DFT results

Calculations on a 2-atom Ti cluster on bare monoclinic HfO2(-111) (lowest flat-lying form) with r2SCAN+rVV10 yield a shortest Ti-Ti distance within the cluster of 2.91 Å, a shortest distance to a surface O atom of 2.04 Å, a net Bader charge on the cluster of 1.32 e, a net Hirshfeld spin moment on the cluster of 3.2 μB and an adhesion energy against the free cluster frozen in this shape (positive if bound) of 5.19 eV.